Computed values

r2SCAN molecular dynamics run on (-111) surface of monoclinic HfO2, hydroxylated with 2.3 terminal and 2.3 bridging OH groups per nm², after exchange of OH for F at 4.6 per nm², recoil ejection of HfF from the surface, single trajectory, E_recoil = 19.54 eV, HfF with its bridging ligands kicked collectively along the outward normal, 5 Hf–O + 1 Hf–F + 1 F–Hf bonds to the surface, Hf depth 1.19 Å below the top atom, cell area 1.31 nm², 0 K (remark: may be off, as the trajectory didn't conserve energy well) finished: increase in potential energy at t = 13.5 fs = 2.22 eV, increase in potential energy at t = 24.76 fs = 4.52 eV, increase in potential energy at t = 39.91 fs = 7.44 eV, increase in potential energy at t = 57.35 fs = 9.83 eV, increase in potential energy at t = 78.63 fs = 10.72 eV, increase in potential energy at t = 112.2 fs = 11.95 eV
r2SCAN+rVV10 run on hydroxylated α-cristobalite SiO2(101) (single silanols, 4.9 OH/nm²), band of the Hf-Cl stretch of Cl bonded to Hf (one mode per cell) at the reacting site after the step O-HfCl3* + H2 → O-HfHCl2* + HCl (earlier: HfCl4 binds at O-H and loses Cl as HCl), lateral cell size 1.6 nm² (remark: such values missed their lab check in r2SCAN+rVV10; the product may have lower forms) finished: ω_harm = 381 1/cm, harmonic wavenumber after deuteration (H → D) = 378 1/cm